When Ba6Bi2SbAt3 (C2/m) is calculated with r2SCAN+rVV10, the mean atoms-in-molecules (AIM) charge on Ba is 1.33 e, the mean atoms-in-molecules (AIM) charge on Bi is -1.81 e, the mean atoms-in-molecules (AIM) charge on Sb is -1.86 e and the mean atoms-in-molecules (AIM) charge on At is -0.82 e.

We ran r2SCAN on ordered In0.5Ga1.5Sn (Cmcm) and found that its In-5s N(EF) per eV per In atom is 0.11, its In-5p N(EF) per eV per In atom is 0.29, its Ga-4s N(EF) per eV per Ga atom is 0.080, its Ga-4p N(EF) per eV per Ga atom is 0.28, its Sn-5s N(EF) per eV per Sn atom is 0.079 and its Sn-5p N(EF) per eV per Sn atom is 0.41.

We ran r2SCAN on NaAg2AsS4 (I-42m) and found that its B/G is 4.21, its P-wave velocity VP is 3.79 km s⁻¹, its transverse elastic wave velocity vt is 1.61 km s⁻¹, its average sound velocity is 1.82 km s⁻¹, its θ_Debye is 189 K and its minimum phonon thermal conductivity is 0.47 W m⁻¹ K⁻¹.

When lanthanum hafnium rhodium arsenide (La2HfRh4As3) (P-4m2) is calculated with r2SCAN, the DOS at the Fermi level is 0.56 per eV per atom.

When Ti2TaIn (P4/mmm) is calculated with r2SCAN, the ε2 at 0.5 eV excluding the intraband (Drude) term is 47, the ε2 at 0.75 eV excluding the intraband (Drude) term is 49, the ε2 at 1 eV excluding the intraband (Drude) term is 28, the ε2 at 1.25 eV excluding the intraband (Drude) term is 21, the ε2 at 1.5 eV excluding the intraband (Drude) term is 23 and the ε2 at 2 eV excluding the intraband (Drude) term is 21.

We ran r2SCAN+rVV10 on vacancy-ordered double perovskite Cs2TiI6 and found that its closest Ti–I contact distance is 2.76 Å and its closest Cs–I contact distance is 4.04 Å.

We ran r2SCAN+rVV10 on AuIn5Se8 (P-42m) and found that its mean atoms-in-molecules (AIM) charge on Au is -0.02 e, its mean atoms-in-molecules (AIM) charge on In is 1.11 e and its mean atoms-in-molecules (AIM) charge on Se is -0.69 e.

When Y3Mg3CuAuAl (P-6) is calculated with r2SCAN, the elastic tensor component C11 is 101 GPa, the elastic tensor component C12 is 37.4 GPa, the elastic tensor component C13 is 57.2 GPa, the elastic tensor component C33 is 88.0 GPa and the elastic tensor component C44 is 58.1 GPa.

When Ni2Si (Pnma) is calculated with r2SCAN, the colour parameter L* is 77, the a* coordinate in CIELAB color space is 1, the CIELAB b* is 5 and the CIELAB chroma C* is 5.

We ran r2SCAN on Sr3Ca12Y intermetallic (P4/mmm) and found that its total magnetic moment per atom is 0.00 μB/atom.

When TiNb3Mo intermetallic (Cm) is calculated with r2SCAN, the ρλ along the worst axis is 9.57 ×10⁻¹⁶ Ω m².

We ran r2SCAN on Cu4Au3Al intermetallic (P4/mmm) and found that its ε2 at 3 eV excluding the intraband (Drude) term is 6.7 and its ε2 at 5 eV excluding the intraband (Drude) term is 5.1.

We ran r2SCAN on MnAu6Al intermetallic (I4/mmm) and found that its average volume per atom is 16.8 Å^3/atom.

When lithium calcium iridium oxide (Li2Ca2IrO6) (C2/m) is calculated with r2SCAN, the size of the spin moment per iridium atom with spin-orbit interaction included is 1.14 μB and the size of the spin moment per oxygen atom with spin-orbit interaction included is 0.17 μB.

We ran r2SCAN on Sr4MgZn2 intermetallic (R-3m) and found that its ε2 at 3 eV excluding the intraband (Drude) term is 5.3 and its ε2 at 5 eV excluding the intraband (Drude) term is 2.6.

When actinium manganese osmium germanide (AcMnOsGe2) (I-4m2) is calculated with HSE06, the calculated VBM–CBM gap is 0.00 eV.

When Na4ThMo4O16 (I41/a) is calculated with r2SCAN shifted to the HSE06 gap, the refractive index n (λ → ∞) is 1.89, the ε∞ is 3.56, the refractive index at a wavelength of 589 nm is 1.93, the long-wavelength Δn is 0.012, the birefringence at 589 nm is 0.012 and the Vd is 30.

When C6H8FeN4O3 (P-1) is calculated with HSE06, the calculated min. direct gap is 3.20 eV and the calculated band gap with SOC is 3.17 eV.

We ran HSE06 on cesium silver oxide (CsAgO) (I4/mmm) and found that its calculated VBM–CBM gap is 2.74 eV.

We ran r2SCAN on RhPdGa intermetallic (I4mm) and found that its real part of the dielectric function at 633 nm is -10 and its ε2 at 633 nm is 20.

We ran r2SCAN on Cu2Au5Al intermetallic (Pbam) and found that its DOS at the Fermi level is 0.28 per eV per atom.

When ordered SI0.5Cl0.5 (P-1) is calculated with r2SCAN + spin-orbit coupling, the r2SCAN+SOC band gap is 1.34 eV.

We ran r2SCAN on Y2Cu7Al3 intermetallic (P2/m) and found that its ε2 at 0.5 eV excluding the intraband (Drude) term is 114, its ε2 at 0.75 eV excluding the intraband (Drude) term is 51, its ε2 at 1 eV excluding the intraband (Drude) term is 25, its ε2 at 1.25 eV excluding the intraband (Drude) term is 18, its ε2 at 1.5 eV excluding the intraband (Drude) term is 14 and its ε2 at 2 eV excluding the intraband (Drude) term is 7.9.

When C8H18N2NiP2S2 (P21/c) is calculated with r2SCAN+rVV10, the average QTAIM atomic volume of N is 17.1 Å3, the average QTAIM atomic volume of H is 6.6 Å3, the average QTAIM atomic volume of Ni is 13.0 Å3, the average QTAIM atomic volume of C is 12.1 Å3, the average QTAIM atomic volume of P is 10.2 Å3 and the average QTAIM atomic volume of S is 30.7 Å3.